Simulation summary

the reaction Ru(acac)* + H* → Ru* + Hacac* on Ru(10-15), Hacac: acetylacetone (enol), acac: acetylacetonate
functional: harmonic transition-state theory on rev-vdW-DF2
remark: this method missed its lab check on barriers; the saddle is only one stage's, and another may be higher; DFT didn't follow the whole path
log10 of the forward rate constant in s⁻¹ (200 °C, per site at unit coverages): -4.4
log10 of the forward rate constant in s⁻¹ (300 °C, per site at unit coverages): -1.3
log10 of the forward rate constant in s⁻¹ (400 °C, per site at unit coverages): 0.9
log10 of the backward rate constant in s⁻¹ (300 °C, per site at unit coverages): 4.6

the reaction Ru(acac)* → Ru(CH3C(O)CC(CH3)O)* + H* on Ru/Si-terminated CsCl-type RuSi(110), acac: acetylacetonate
functional: harmonic transition-state theory on rev-vdW-DF2
remark: this method missed its lab check on barriers; the barrier may be too low, as DFT didn't follow the whole path
log10 of the forward rate constant in s⁻¹ (200 °C): 3.3
log10 of the forward rate constant in s⁻¹ (300 °C): 4.8
log10 of the forward rate constant in s⁻¹ (400 °C): 5.9
log10 of the backward rate constant in s⁻¹ (300 °C, per site at unit coverages): 5.2

BBB(ads) → B2(ads) + B(ads) on Si-terminated TaSi₂(10-12)
functional: harmonic transition-state theory on optB88-vdW//rev-vdW-DF2
remark: the same calculation in rev-vdW-DF2 missed its lab check on barriers; the surface itself rearranges; the saddle has no imaginary mode on a rigid slab
log10 of the forward rate constant in s⁻¹ (200 °C): 9.5
log10 of the forward rate constant in s⁻¹ (300 °C): 10.1
log10 of the forward rate constant in s⁻¹ (400 °C): 10.5

bond scission of adsorbed CHCHCCHO that gives CHCHCCH* and O* on copper (111)
functional: harmonic transition-state theory on rev-vdW-DF2
remark: this method missed its lab check on barriers
log10 of the forward rate constant in s⁻¹ (200 °C): -7.2
log10 of the forward rate constant in s⁻¹ (300 °C): -3.7
log10 of the forward rate constant in s⁻¹ (400 °C): -1.2
log10 of the backward rate constant in s⁻¹ (300 °C, per site at unit coverages): 3.9

the reaction MoO2(NH3)Br* → MoO2(NH2)Br* + H* on Mo/N-terminated β-Mo2N(001)
functional: harmonic transition-state theory on optB88-vdW//rev-vdW-DF2
remark: the same calculation in rev-vdW-DF2 missed its lab check on barriers
log10 of the forward rate constant in s⁻¹ (200 °C): 7.6
log10 of the forward rate constant in s⁻¹ (300 °C): 8.4
log10 of the forward rate constant in s⁻¹ (400 °C): 8.9
log10 of the backward rate constant in s⁻¹ (300 °C, per site at unit coverages): -1.1

the reaction MoO2I* → MoOI* + O* on Si-terminated tetragonal MoSi2(112)
functional: harmonic transition-state theory on rev-vdW-DF2
remark: this method missed its lab check on barriers; the surface itself rearranges; only an estimate, as no saddle converged
log10 of the forward rate constant in s⁻¹ (200 °C): 6.3
log10 of the forward rate constant in s⁻¹ (300 °C): 7.4
log10 of the forward rate constant in s⁻¹ (400 °C): 8.2

CH₃C(ads) → CH₃(ads) + C(ads) on Si-terminated Mo₃Si(110)
functional: harmonic transition-state theory on optB88-vdW//rev-vdW-DF2
remark: the same calculation in rev-vdW-DF2 missed its lab check on barriers
log10 of the forward rate constant in s⁻¹ (200 °C): -5.9
log10 of the forward rate constant in s⁻¹ (300 °C): -2.7
log10 of the forward rate constant in s⁻¹ (400 °C): -0.4
log10 of the backward rate constant in s⁻¹ (300 °C, per site at unit coverages): 2.9

hydrogen abstraction from H₂O₂* by acac*, yielding OOH* and Hacac*, on Ir(111), Hacac: acetylacetone (enol), acac: acetylacetonate
functional: harmonic transition-state theory on r2SCAN+rVV10//rev-vdW-DF2
remark: the same calculation in rev-vdW-DF2 missed its lab check on barriers; a lower minimum lies just before the saddle
log10 of the forward rate constant in s⁻¹ (200 °C, per site at unit coverages): 12.3
log10 of the forward rate constant in s⁻¹ (300 °C, per site at unit coverages): 12.5
log10 of the forward rate constant in s⁻¹ (400 °C, per site at unit coverages): 12.6

dissociation of adsorbed OSiO into adsorbed SiO and O on the Al/Rh-terminated RhAl(110) surface
functional: harmonic transition-state theory on r2SCAN+rVV10//rev-vdW-DF2
remark: the same calculation in rev-vdW-DF2 missed its lab check on barriers
log10 of the forward rate constant in s⁻¹ (200 °C): 2.6
log10 of the forward rate constant in s⁻¹ (300 °C): 4.4
log10 of the forward rate constant in s⁻¹ (400 °C): 5.7
log10 of the backward rate constant in s⁻¹ (300 °C, per site at unit coverages): 8.0

reaction Al(hfac)* → Al* + hfac* on Rh(211), hfac: hexafluoroacetylacetonate
functional: harmonic transition-state theory on RPBE//rev-vdW-DF2
remark: a much lower path may exist
log10 of the forward rate constant in s⁻¹ (200 °C): -3.3
log10 of the forward rate constant in s⁻¹ (300 °C): -0.3
log10 of the forward rate constant in s⁻¹ (400 °C): 1.9
log10 of the backward rate constant in s⁻¹ (300 °C, per site at unit coverages): 12.8

bond scission of adsorbed SiH₂I that gives SiHI* and H* on molybdenum (110)
functional: harmonic transition-state theory on r2SCAN+rVV10//rev-vdW-DF2
remark: the same calculation in rev-vdW-DF2 missed its lab check on barriers
log10 of the forward rate constant in s⁻¹ (200 °C): 12.7
log10 of the forward rate constant in s⁻¹ (300 °C): 12.9
log10 of the forward rate constant in s⁻¹ (400 °C): 13.0
log10 of the backward rate constant in s⁻¹ (300 °C, per site at unit coverages): 7.8

the reaction Al(CH3)3Br* → Al(CH3)2Br* + CH3* on Al/Sc-terminated Al3Sc(111)
functional: harmonic transition-state theory on RPBE//rev-vdW-DF2
remark: an adsorbate has partly split; an earlier saddle may be higher
log10 of the forward rate constant in s⁻¹ (200 °C): 8.1
log10 of the forward rate constant in s⁻¹ (300 °C): 8.7
log10 of the forward rate constant in s⁻¹ (400 °C): 9.2

the reaction CH3NCH* → CH2NCH* + H* on Si-terminated CoSi2(111)
functional: harmonic transition-state theory on optB88-vdW//rev-vdW-DF2
remark: the same calculation in rev-vdW-DF2 missed its lab check on barriers
log10 of the forward rate constant in s⁻¹ (200 °C): -0.5
log10 of the forward rate constant in s⁻¹ (300 °C): 1.7
log10 of the forward rate constant in s⁻¹ (400 °C): 3.3
log10 of the backward rate constant in s⁻¹ (300 °C, per site at unit coverages): 8.0

reaction NiCl2* + SiI3* → NiCl* + SiClI3* on Ni-terminated δ-Ni2Si(100) (axes b < a < c)
functional: harmonic transition-state theory on r2SCAN+rVV10//rev-vdW-DF2
remark: the same calculation in rev-vdW-DF2 missed its lab check on barriers; the path may rise further; only an estimate, as no saddle converged; further bonds break past the saddle
log10 of the forward rate constant in s⁻¹ (200 °C, per site at unit coverages): -1.5
log10 of the forward rate constant in s⁻¹ (300 °C, per site at unit coverages): 1.1
log10 of the forward rate constant in s⁻¹ (400 °C, per site at unit coverages): 2.9
log10 of the backward rate constant in s⁻¹ (300 °C, per site at unit coverages): 13.1

dissociation of adsorbed CH₃CH(CH₂)CH₃ into adsorbed CH₃CH(CH₂)CH₂ and H on the Al/Ir-terminated IrAl(110) surface
functional: harmonic transition-state theory on optB88-vdW//rev-vdW-DF2
remark: the same calculation in rev-vdW-DF2 missed its lab check on barriers
log10 of the forward rate constant in s⁻¹ (200 °C): 6.9
log10 of the forward rate constant in s⁻¹ (300 °C): 7.8
log10 of the forward rate constant in s⁻¹ (400 °C): 8.5
log10 of the backward rate constant in s⁻¹ (300 °C, per site at unit coverages): 5.5

NH₃(ads) → NH₂(ads) + H(ads) on Al-terminated Al₃Ti(110)
functional: harmonic transition-state theory on RPBE//rev-vdW-DF2
log10 of the forward rate constant in s⁻¹ (200 °C): 0.2
log10 of the forward rate constant in s⁻¹ (300 °C): 2.3
log10 of the forward rate constant in s⁻¹ (400 °C): 3.7
log10 of the backward rate constant in s⁻¹ (300 °C, per site at unit coverages): 1.3
log10 of the reaction probability per collision from the gas (300 °C): -8.8

surface reaction CH₂CCHCCH_ads → CH₂CCHC_ads + CH_ads at the Ni/Si-terminated (111) surface of NiSi
functional: harmonic transition-state theory on rev-vdW-DF2
remark: this method missed its lab check on barriers; the saddle has no imaginary mode on a rigid slab; a much lower path may exist
log10 of the forward rate constant in s⁻¹ (200 °C): -8.4
log10 of the forward rate constant in s⁻¹ (300 °C): -4.8
log10 of the forward rate constant in s⁻¹ (400 °C): -2.2
log10 of the backward rate constant in s⁻¹ (300 °C, per site at unit coverages): -0.5
log10 of the reaction probability per collision from the gas (300 °C): 0.0

surface reaction Al(CH₃)₃Cl_ads → Al(CH₃)₂Cl_ads + CH₃_ads at the Al/Co-terminated (110) surface of CoAl
functional: harmonic transition-state theory on r2SCAN+rVV10//rev-vdW-DF2
remark: the same calculation in rev-vdW-DF2 missed its lab check on barriers; no saddle, as the path falls straight to the products; the slab's lower magnetic state isn't used; further bonds break past the saddle
log10 of the forward rate constant in s⁻¹ (200 °C): 9.8
log10 of the forward rate constant in s⁻¹ (300 °C): 9.8
log10 of the forward rate constant in s⁻¹ (400 °C): 9.9
log10 of the backward rate constant in s⁻¹ (300 °C, per site at unit coverages): 0.1

*Ta(CO)₃ → *Ta(CO)₂ + *CO on the Al-terminated (110) facet of Al₃Ta
functional: harmonic transition-state theory on r2SCAN+rVV10//rev-vdW-DF2
remark: the same calculation in rev-vdW-DF2 missed its lab check on barriers
log10 of the forward rate constant in s⁻¹ (200 °C): -3.7
log10 of the forward rate constant in s⁻¹ (300 °C): -0.8
log10 of the forward rate constant in s⁻¹ (400 °C): 1.2
log10 of the backward rate constant in s⁻¹ (300 °C, per site at unit coverages): 8.0

the reaction CH3NCH2* → CH3NCH* + H* on Si-terminated NbSi2(10-12)
functional: harmonic transition-state theory on RPBE//rev-vdW-DF2
log10 of the forward rate constant in s⁻¹ (200 °C): 6.3
log10 of the forward rate constant in s⁻¹ (300 °C): 7.5
log10 of the forward rate constant in s⁻¹ (400 °C): 8.4
log10 of the backward rate constant in s⁻¹ (300 °C, per site at unit coverages): 6.4
log10 of the reaction probability per collision from the gas (300 °C): -3.8

the reaction cod* → cyclo[CH2CH2CHCHCH2CHCHCH]* + H* on Si-terminated PtSi(011) (axes b < a < c), cod: 1,5-cyclooctadiene
functional: harmonic transition-state theory on RPBE//rev-vdW-DF2
log10 of the forward rate constant in s⁻¹ (200 °C): -5.1
log10 of the forward rate constant in s⁻¹ (300 °C): -2.1
log10 of the forward rate constant in s⁻¹ (400 °C): 0.0
log10 of the reaction probability per collision from the gas (300 °C): -12.1

the reaction SiClF* → SiF* + Cl* on Co/Si-terminated CoSi(100)
functional: harmonic transition-state theory on rev-vdW-DF2
remark: this method missed its lab check on barriers; the saddle has no imaginary mode on a rigid slab
log10 of the forward rate constant in s⁻¹ (200 °C): 9.1
log10 of the forward rate constant in s⁻¹ (300 °C): 9.7
log10 of the forward rate constant in s⁻¹ (400 °C): 10.2
log10 of the backward rate constant in s⁻¹ (300 °C, per site at unit coverages): 11.0

the reaction C2H4* → 2 CH2* on Al/Ni-terminated NiAl(110)
functional: harmonic transition-state theory on optB88-vdW//rev-vdW-DF2
remark: the same calculation in rev-vdW-DF2 missed its lab check on barriers
log10 of the forward rate constant in s⁻¹ (200 °C): -0.6
log10 of the forward rate constant in s⁻¹ (300 °C): 1.7
log10 of the forward rate constant in s⁻¹ (400 °C): 3.3
log10 of the backward rate constant in s⁻¹ (300 °C, per site at unit coverages): 10.2
log10 of the reaction probability per collision from the gas (300 °C): -10.9

the reaction Ti(NH3)I2* → Ti(NH2)(HI)I* on N/Ti-terminated TiN(100)
functional: harmonic transition-state theory on optB88-vdW//rev-vdW-DF2
remark: the same calculation in rev-vdW-DF2 missed its lab check on barriers; only an estimate, as no saddle converged
log10 of the forward rate constant in s⁻¹ (200 °C): 2.3
log10 of the forward rate constant in s⁻¹ (300 °C): 4.2
log10 of the forward rate constant in s⁻¹ (400 °C): 5.5
log10 of the backward rate constant in s⁻¹ (300 °C): 13.1